[RPBE//rev-vdW-DF2] Zn(C₂H₅)₂ on N(CH₃)₂/Mo(110) at a precoverage of 3.6 N(CH₃)₂/nm², surface cell area 1.12 nm² (remark: the same calculation in rev-vdW-DF2 missed its lab check on clean surfaces; the layer rearranges into a higher form than its reference, and a lower one may exist; an adsorbed state may be short-lived; it may split as it lands): adsorption energy difference from the bare surface (positive if weaker) = 2.04 eV
[optB88-vdW//rev-vdW-DF2] CH₂ on Cp-precovered Ru(0001) (1.9 Cp/nm²), surface cell area 1.59 nm² (remark: the same calculation in rev-vdW-DF2 missed its lab check on clean surfaces; the clean surface's cell may differ in width): adsorption energy difference from the bare surface (positive if weaker) = 0.09 eV